Computed values

We ran a collision-limit estimate on PBE0-D3(BJ) on the gas-phase reaction GeF4(NHMe2) → GeF4 + HNMe2 (remark: not checked against measurements) and found that its log10 k∞ (s⁻¹), upper bound, 200 °C is 8.4, its log10 k∞ (s⁻¹), upper bound, 300 °C is 10.1 and its log10 k∞ (s⁻¹), upper bound, 400 °C is 11.3.

When the gas-phase reaction Ga(tBu)3 → Ga(tBu)2 + tBu is calculated with a collision-limit estimate on CCSD(T)//PBE0-D3(BJ) (remark: not checked against measurements), the log10 k∞ (s⁻¹), upper bound, 200 °C is -7.4, the log10 k∞ (s⁻¹), upper bound, 300 °C is -2.4 and the log10 k∞ (s⁻¹), upper bound, 400 °C is 1.1.

When the gas-phase reaction [Lu(OEt)3]2 → 2 Lu(OEt)3 is calculated with a collision-limit estimate on ωB97M(2)//PBE0-D3(BJ) (remark: not checked against measurements), the log10 k∞ (s⁻¹), upper bound, 200 °C is -10.2, the log10 k∞ (s⁻¹), upper bound, 300 °C is -4.3 and the log10 k∞ (s⁻¹), upper bound, 400 °C is -0.1.

We ran a collision-limit estimate on ωB97M(2)//PBE0-D3(BJ) on the gas-phase reaction WO2Me2 → WO2Me + Me (remark: not checked against measurements) and found that its log10 k∞ (s⁻¹), upper bound, 200 °C is -19.6, its log10 k∞ (s⁻¹), upper bound, 300 °C is -13.0 and its log10 k∞ (s⁻¹), upper bound, 400 °C is -8.3.

When the gas-phase reaction Ti(OMe)3(OiPr) → Ti(OMe)2(OiPr) + OMe is calculated with a collision-limit estimate on CCSD(T)//PBE0-D3(BJ) (remark: not checked against measurements), the log10 k∞ (s⁻¹), upper bound, 200 °C is -24.0, the log10 k∞ (s⁻¹), upper bound, 300 °C is -16.3 and the log10 k∞ (s⁻¹), upper bound, 400 °C is -10.9.

When the gas-phase reaction Co(MeCp)(cod) → Co(MeCp) + cod (cod: 1,5-cyclooctadiene) is calculated with a collision-limit estimate on PBE0-D3(BJ) (remark: not checked against measurements), the log10 k∞ (s⁻¹), upper bound, 200 °C is -6.2, the log10 k∞ (s⁻¹), upper bound, 300 °C is -1.4 and the log10 k∞ (s⁻¹), upper bound, 400 °C is 2.0.

When the gas-phase reaction GeF2(OH)2 → GeF2(OH) + OH is calculated with a collision-limit estimate on r²SCAN-D4//PBE0-D3(BJ) (remark: not checked against measurements), the log10 k∞ (s⁻¹), upper bound, 200 °C is -27.3, the log10 k∞ (s⁻¹), upper bound, 300 °C is -19.3 and the log10 k∞ (s⁻¹), upper bound, 400 °C is -13.7.

When the gas-phase reaction SnMe3(OEt) → SnMe2(OEt) + Me is calculated with a collision-limit estimate on PBE0-D3(BJ) (remark: not checked against measurements), the log10 k∞ (s⁻¹), upper bound, 200 °C is -12.3, the log10 k∞ (s⁻¹), upper bound, 300 °C is -7.0 and the log10 k∞ (s⁻¹), upper bound, 400 °C is -3.2.

When the gas-phase reaction [Zn(NEtMe)2]2 → 2 Zn(NEtMe)2 is calculated with a collision-limit estimate on r²SCAN-D4//PBE0-D3(BJ) (remark: not checked against measurements), the log10 k∞ (s⁻¹), upper bound, 200 °C is 3.7, the log10 k∞ (s⁻¹), upper bound, 300 °C is 6.7 and the log10 k∞ (s⁻¹), upper bound, 400 °C is 8.7.

We ran a collision-limit estimate on ωB97M-V//PBE0-D3(BJ) on the gas-phase reaction VBr4 → VBr3 + Br (remark: not checked against measurements; unsure, as CCSD(T) disagrees; the program warned about an electronic state) and found that its log10 k∞ (s⁻¹), upper bound, 200 °C is -4.8, its log10 k∞ (s⁻¹), upper bound, 300 °C is -1.0 and its log10 k∞ (s⁻¹), upper bound, 400 °C is 1.8.

We ran a collision-limit estimate on ωB97M(2)//PBE0-D3(BJ) on the gas-phase reaction As(NMe2) → As + NMe2 (remark: not checked against measurements; a ground state's spin is unsure) and found that its log10 k∞ (s⁻¹), upper bound, 200 °C is -7.2, its log10 k∞ (s⁻¹), upper bound, 300 °C is -3.0 and its log10 k∞ (s⁻¹), upper bound, 400 °C is -0.1.

We ran a collision-limit estimate on ωB97M-V//PBE0-D3(BJ) on the gas-phase reaction BMe(OMe)2 → BMe(OMe) + OMe (remark: not checked against measurements) and found that its log10 k∞ (s⁻¹), upper bound, 200 °C is -42.5, its log10 k∞ (s⁻¹), upper bound, 300 °C is -31.7 and its log10 k∞ (s⁻¹), upper bound, 400 °C is -24.1.